Σ3 (112)[1-10] symmetric tilt grain boundary (coherent twin) in bcc W / r2SCAN / nearest-neighbour W–W spacing (minimum): 2.72 Å
W guest atoms at the symmetric (10-13)[1-210] tilt boundary of hcp Ru, substituted for Ru, areal solute concentration 4.5 atoms/nm² / r2SCAN / nearest-neighbour W–W spacing (minimum): 2.70 Å / nearest-neighbour W–Ru spacing (minimum): 2.74 Å / q_Bader(W solute): 0.72 e / expansion normal to the boundary relative to the clean boundary: 0.05 Å